Computed values

hybrid DFT (HSE06) gives Sn on the Si site (Sn_Si) in beta-Si3N4 (P6_3/m) (charge -1, spin 1/2, about Cs symmetry, nucleus: Si with 4 N at 1.69 to 1.77 Å, 3.0 Å from the atom with the most spin, mean of 2 alike) (remark: this charge is never the stable one; the isotropic part lacks core polarization) a principal ²⁹Si hyperfine value (smallest in size) of -1.02 MHz, a principal ²⁹Si hyperfine value (middle in size) of -1.43 MHz and a principal ²⁹Si hyperfine value (largest in size) of -4.10 MHz.
r2SCAN+SOC + Boltzmann transport with a constant relaxation time gives Pd3Si (Pnma) (r2SCAN-relaxed structure, c < a < b) (remark: the same calculation in r2SCAN missed its lab check on Hall coefficients for a constant mean free path) an ordinary weak-field Hall coefficient at 295 K (negative if electron-like) (field along a) of 13.0 ×10⁻¹⁰ m³/C, an ordinary weak-field Hall coefficient at 295 K (negative if electron-like) (field along b) of -11.9 ×10⁻¹⁰ m³/C, an ordinary weak-field Hall coefficient at 295 K (negative if electron-like) (field along c) of 8.33 ×10⁻¹⁰ m³/C and an ordinary weak-field Hall coefficient at 295 K (negative if electron-like) (averaged over directions) of 3.15 ×10⁻¹⁰ m³/C.